Calculated properties

Y2Pd2Au (P4/mbm, #127) was studied in PET-OMAD-S (machine-learned potential), where its average volume per atom equals 20.3 Å^3/atom.

The (11-20) facet of InAl4As4Sb (R3m, #160) (t_film = 8.3 Å) was studied in HSE06, where its theoretical band-gap energy equals 1.62 eV.

Within r2SCAN, a neutral vacant Sn site (site 2 of 2) in HfSnO4 (Pmmm, #47) (24 atoms per supercell, pure elements as reference) (remark: doubtful: it includes the strain energy of another functional's geometry) is found to have an energy of formation of 13.56 eV.

Within r2SCAN, Ti2Nb2MoNi (P4mm) is found to have a density of electronic states g(E) within roughly 0.4 eV on either side of the Fermi level of 1.026 states/eV per atom and an energy relative to the composition-weighted average of Ti4MoNi and Nb4MoNi in their P4/mmm forms of -22.94 meV/atom.

Within TM, the (010) facet of LaTaN2O (P2_1/m, #11) (t_film = 7.8 Å) is found to have an E_vac − E_VBM of 4.22 eV.

Within HSEsol, Pd5HgSe (P4/mmm, #123) is found to have a density of electronic states g(E) within roughly 0.4 eV on either side of the Fermi level of 0.244 states/eV per atom.

Within HISS, the (100) facet of Al2MnWO8 (Cmmm, #65) (t_film = 9.3 Å) (remark: doubtful: it includes the strain energy of another functional's geometry) is found to have a γ_surf of 2.10 J/m².

MgScRhPt (F-43m, #216) was studied in r2SCAN, where its density of electronic states g(E) within roughly 0.2 eV on either side of the Fermi level equals 0.448 states/eV per atom and its mean carrier speed at the Fermi energy equals 4.264 10⁵ m/s.